Calculated properties

Nb2VC2 (C2/m) by PET-MAD-S 1.6 (machine-learned potential) => energy of formation -0.63 eV per atom
Al3Ga2NP4 (P1) by DFT (LDA) (remark: doubtful: it includes the strain energy of another functional's geometry) => energy of formation -0.62 eV per atom
MnSrAsO₆ (P312), neutral Oᵢ center, 27-atom cell by AM05 (remark: doubtful: the run may have ended in a false, metastable or unconverged electronic or spin state) => density of states within about 0.4 eV of the Fermi level 0.345 states/eV per atom, spin polarisation near the Fermi level 64.67 %, net spin moment of the cell 7.2 μB, largest spin moment on one atom 2.264 μB
AlMo₄W₂Ti (R-3m), neutral V_Ti center, 32-atom cell, from the pure elements by SG4 (remark: doubtful: it includes the strain energy of another functional's geometry) => defect formation energy 4.36 eV
Ti3CoSi2 (Pnnm) by DFT (r2SCAN) => energy of formation -0.69 eV per atom
ordered RbCd₀.₅Zn₀.₅F₃ (Fm-3m) by DFT (r2SCAN) => lattice constant a 8.525 Å
GaIn₂La₆Ge (F222) by DFT (LDA) => volume 28.4 Å³ per atom
InLi₂RbCl₆(11-20) surface (R-3), 6.4 Å film by HSEsol+SOC (remark: doubtful: it includes the strain energy of another functional's geometry) => surface energy 0.18 J/m²
AlAg₄(110) surface (I4/m), 4.5 Å film by HISS (remark: doubtful) => density of states within about 0.2 eV of the Fermi level 0.217 states/eV per atom
CdCu₂GeSTe₃ (Cm), P_Te center (site 1 of 2), 1 in 12 by DFT (r2SCAN) => substitution energy 0.66 eV
HoH₃O₃(0001) surface (P6₃/m), 3.5 Å film by HSE03 => ionization potential 6.57 eV
AlRh₂Ti(100) surface (I4/mmm), 6.2 Å film by hybrid DFT (HSE06) (remark: doubtful: it includes the strain energy of another functional's geometry) => surface energy 2.48 J/m²
NiZnGa (P42/mmc), neutral Zn-on-Ni antisite, 24-atom cell by DFT-PBEsol => density of states within about 0.4 eV of the Fermi level 0.362 states/eV per atom
ordered Cd₀.₄Hg₀.₄Zn₀.₂S (Cm) by DFT-PBEsol => lowest optical phonon at the zone centre (negative if imaginary) 25.61 cm⁻¹
Al₄Pd₄Ca₃ (I-42m), neutral Al_Pd center, 33-atom cell by DFT-PBEsol => density of states within about 0.4 eV of the Fermi level 0.446 states/eV per atom
AlNi₂Mg(110) surface (Fm-3m), 6.2 Å film by DFT (LDA) => density of states within about 0.2 eV of the Fermi level 0.587 states/eV per atom
LaYRhCu, (110) film, about 10 Å thick by PBEsol+U (remark: doubtful) => density of states within about 0.2 eV of the Fermi level 0.874 states/eV per atom
Co₃Fe₂, film with its surfaces parallel to the (0001) planes, about 10 Å thick ({111} on the underlying cubic axes), with Ru for the outermost Fe by DFT (r2SCAN) => net moment 1.14 μB per atom
Al₄MgO₇ (C2/c), Zn_Al center (site 2 of 2), 1 in 16 by DFT-PBEsol => theoretical widest gap near the Fermi level 3.817 eV, theoretical gap between filled and empty levels 0.089 eV
In₃AgAu₂YCa₂ (Amm2) by DFT-PBEsol (remark: without LO-TO splitting) => top optical phonon 187 cm⁻¹
ordered Co₅Mo₀.₅W₀.₅Si₄ (I4/mmm) by DFT-PBEsol => net moment 0.24 μB per atom
Ti₄HfC₂N₃ (C2/m) by PET-OMAD-S (machine-learned potential) => energy of formation -1.59 eV per atom
Cu₃Pt₄ (R3) by DFT (r2SCAN) => lattice constant a 7.131 Å, lattice constant c 6.598 Å
VNbHf₂N₄(010) surface (Cm), 4.7 Å film by hybrid DFT (HSE06) (remark: doubtful: it includes the strain energy of another functional's geometry) => surface energy 2.75 J/m²